DFT results

When triclinic HgVO3 (space group P-1) is calculated with r2SCAN+rVV10, the volumetric mass density is 7.26 g/cm3, the E_hull (compound itself excluded from the hull) is 43 meV atom⁻¹ and the cohesive energy is 4.71 eV per atom.
We ran r2SCAN on orthorhombic Ba3HgSnSe2S2F4 (space group C222_1) and found that its volumetric mass density is 5.23 g/cm3, its E_hull (compound itself excluded from the hull) is 52 meV atom⁻¹ and its cohesive energy is 4.32 eV per atom.
We ran r2SCAN on CaZr2O5 (space group Cmcm) and found that its volumetric mass density is 4.26 g/cm3, its E_hull (compound itself excluded from the hull) is 36 meV atom⁻¹ and its cohesive energy is 7.06 eV per atom.
When tetragonal KNaPtSiTe4 (space group I4/mcm) is calculated with r2SCAN+rVV10, the volumetric mass density is 5.62 g/cm3, the E_hull (compound itself excluded from the hull) is 90 meV atom⁻¹ and the cohesive energy is 3.48 eV per atom.
When Ta6B4C5 (space group P-3m1) is calculated with r2SCAN, the volumetric mass density is 12.68 g/cm3, the E_hull (compound itself excluded from the hull) is 180 meV atom⁻¹, the cohesive energy is 7.87 eV per atom and the density of states at the Fermi energy is 0.16 per eV per atom.
When tetragonal tritin tetraoxide (space group P4_2/mbc) is calculated with r2SCAN+rVV10, the volumetric mass density is 6.06 g/cm3 and the cohesive energy is 4.74 eV per atom.
We ran r2SCAN on rhombohedral Al3BC3 (space group R3c) and found that its volumetric mass density is 2.89 g/cm3, its E_hull (compound itself excluded from the hull) is 87 meV atom⁻¹ and its cohesive energy is 5.82 eV per atom. In the lab, Al3BC3 (phase not stated) shows a density of 2.58 g/cm³ (ceramic).
When tetragonal La2MgAl2O7 (space group P-42_1m) is calculated with r2SCAN, the volumetric mass density is 4.67 g/cm3, the E_hull (compound itself excluded from the hull) is 90 meV atom⁻¹ and the cohesive energy is 6.47 eV per atom.
We ran r2SCAN on trigonal Ni9Zn2Ga4Al3 (space group P31m) and found that its volumetric mass density is 7.99 g/cm3, its E_hull (compound itself excluded from the hull) is 17 meV atom⁻¹, its cohesive energy is 4.16 eV per atom and its density of states at the Fermi energy is 0.44 per eV per atom.
We ran r2SCAN on trigonal TaMo5HTe6I2 (space group P3_1) and found that its volumetric mass density is 7.21 g/cm3, its E_hull (compound itself excluded from the hull) is 33 meV atom⁻¹ and its cohesive energy is 3.97 eV per atom.
We ran r2SCAN on trigonal Sc2In2Zr2N3 (space group P-3m1) (no spin) and found that its volumetric mass density is 6.48 g/cm3, its cohesive energy is 5.71 eV per atom and its density of states at the Fermi energy is 0.737 per eV per atom.
When triclinic Sr7LaIr4Ta4O24 (space group P1) is calculated with r2SCAN, the volumetric mass density is 8.57 g/cm3, the cohesive energy is 6.30 eV per atom and the density of states at the Fermi energy is 0.166 per eV per atom.
When tetragonal strontium tin oxide is calculated with r2SCAN, the volumetric mass density is 6.38 g/cm3, the E_hull (compound itself excluded from the hull) is 7 meV atom⁻¹ and the cohesive energy is 5.19 eV per atom. In the lab, SrSnO3 (orthorhombic, Pnma) shows a density of 6.56 g/cm³ (powder, X-ray density).
We ran r2SCAN+rVV10 on monoclinic RbSc13Ti6S32 (space group P2/m) and found that its volumetric mass density is 2.84 g/cm3, its E_hull (compound itself excluded from the hull) is 41 meV atom⁻¹ and its cohesive energy is 5.45 eV per atom.
We ran r2SCAN on trigonal BaHf6N8 (space group P-31m) and found that its volumetric mass density is 8.66 g/cm3, its E_hull (compound itself excluded from the hull) is 118 meV atom⁻¹ and its cohesive energy is 6.93 eV per atom.
We ran r2SCAN on tetragonal Hf3Ge (space group I-4) and found that its volumetric mass density is 12.46 g/cm3, its E_hull (compound itself excluded from the hull) is 23 meV atom⁻¹, its cohesive energy is 6.31 eV per atom and its density of states at the Fermi energy is 0.78 per eV per atom.